initially adsorbate-free p(2×2) asymmetric-dimer Si(100) slab with F added at an areal density of 13.5 nm⁻², one impact of a neutral 25 eV Xe atom, incident along the normal, on a line that passes 0.72 Å from F 1.0 Å above the top and 1.81 Å from Si 0.2 Å below the top, slab at 0 K, depths below the host's highest atom, negative above it by r²SCAN molecular dynamics (remark: one trajectory, not a mean) → distance from the projectile to its nearest atom (at 1.3 fs) 3.59 Å, distance from the projectile to its nearest atom (at 11.6 fs) 2.99 Å, distance from the projectile to its nearest atom (at 22.4 fs) 2.39 Å, distance from the projectile to its nearest atom (at 33.6 fs) 1.98 Å, distance from the projectile to its nearest atom (at 38.6 fs) 1.94 Å, distance from the projectile to its nearest atom (at 47.7 fs) 2.07 Å